## RuRhNi2 [I-4m2, no. 119]
PET-OMat-S (machine-learned potential) results
remark: without LO-TO splitting
highest Γ-point phonon frequency: 253 cm⁻¹

## Cu7GaSi2 [I4/mmm]
GGA-PBEsol results
volume: 13.0 Å³/atom

## LaPt4CuGa2(11-20) surface [R-3m, no. 166], 4.2 Å slab
GGA-PBEsol results
remark: doubtful
N(E) within ~0.2 eV of EF: 0.488 states/eV per atom

## Fr2NaTlCl6 [Fm-3m, no. 225], neutral thallium-on-francium antisite defect, supercell size: 40 atoms
vdW-DF-cx results
computed maximum bandgap in the neighbourhood of the Fermi energy: 2.261 eV
computed E_gap (HOMO-LUMO): 1.856 eV

## ordered Mg0.5Hg0.5Se [P1, no. 1], gold-for-mercury substitution (site 2 of 2), doped with 12.5% gold
r2SCAN+D4 results
total spin magnetic moment of the cell: 1 Bohr magnetons
largest single-site spin moment (m_max): 0.302 Bohr magnetons

## Rh4Sn3Sb [Pm, no. 6], neutral antimony vacancy, 32 atoms per supercell, pure elements as reference
r2SCAN+SOC results
remark: doubtful: it includes the strain energy of another functional's geometry
formation energy E_f: 3.66 eV

## AgGa4Al3 [C2/m, no. 12]
GGA-PBEsol results
N(E) within ~0.2 eV of EF: 0.389 states/eV per atom

## kesterite copper zinc tin selenide [I-4, no. 82], molybdenum-for-copper substitution (site 1 of 2), 1/8 substitution
PBEsol+DMFT results
largest screened d-shell local moment in the paramagnetic phase: 0.516 Bohr magnetons
largest instantaneous d-shell magnetic moment: 1.684 Bohr magnetons

## Ti5Pd3 [P4/mmm], neutral Pd vacancy (site 2 of 2), 32-atom cell
HSE06 hybrid DFT results
N(E) within ~0.4 eV of EF: 0.641 states/eV per atom

## Heusler MnFe2Si, tin-for-iron substitution, 1/16 substitution
SevenNet-0 (machine-learned potential) results
substitution energy: 3.11 eV

## CoNiAl12 [P-1, no. 2]
MEAM (force field) results
Hill-averaged shear modulus GH: 36.87 GPa
Young's modulus E in the Hill approximation: 97.07 GPa
ω_max(Γ) of the simulation cell: 387.3 cm⁻¹
NiAl6–CoAl6 mixing energy (C2/m endmembers as reference): 0.527 meV/atom
νH: 0.317
vL (polycrystal): 6.340 km/s

## Mg3NiIn3Ge2 [P-62m]
r2SCAN meta-GGA results
volume: 19.7 Å³/atom

## Sc6Sn2S [P-3m1]
HSE06 hybrid DFT results
remark: doubtful: it includes the strain energy of another functional's geometry
E_f: -0.80 eV atom⁻¹

## GaPbIO6(11-20) surface [P312, no. 149], 10.3 Å slab
MACE-MPA-0 (machine-learned potential) results
surface energy per unit area: 0.78 J/m2

## Te2As2S [P-1, no. 2]
HSE06+D3(BJ) results
computed energy gap: 0.47 eV

## Y2ScAg [P4/mmm, no. 123], tantalum-for-scandium substitution, 1/8 substitution
r2SCAN+SOC results
remark: doubtful: it includes the strain energy of another functional's geometry
substitution energy: 0.66 eV